Computed values

crystal & case & theory & remark & mean initial-state O 1s binding-energy shift (relative to the same atoms without the defect) [eV] \\
\hline
melt-quenched amorphous InGaZnO$_{4}$ (quench rate 3 K/ps) & 13 O atoms (those within 4 Å of the defect) at an O vacancy (charge +2; the missing O was bonded to 2 In and 1 Zn; nearest metals In at 2.2 Å, Zn at 2.5 Å, Ga at 2.9 Å, In at 3.4 Å and Zn at 3.5 Å) & r2SCAN & not checked against measurements; a learned potential made the glass; without the cell's charged background, about 0.2 eV higher per unit of positive charge & 0.26 \\